Simulation summary

r²SCAN predicts that an In atom (bonded to 5 O; 2.54 Å from the defect) at interstitial H (charge +1; as a hydroxyl; nearest metals Zn at 2.4 Å, Zn at 2.4 Å, In at 2.5 Å, In at 2.6 Å and Ga at 2.7 Å) in amorphous multicomponent oxide with In, Ga and Zn cations in a mole ratio of 2:1:2 (remark: such values missed their lab check, which had only other elements; a learned potential made the glass) has a ¹¹⁵In NQCC (C_Q) of 215 MHz and an asymmetry parameter of the nuclear quadrupole interaction of 0.55. RPBE//rev-vdW-DF2 predicts that the reaction SiFCH3* → SiCH3* + F* on Si-terminated C49-TiSi2(021) (axes a < c < b) (remark: not checked against measurements) has a reaction energy for separately adsorbed reactants and products of -0.11 eV.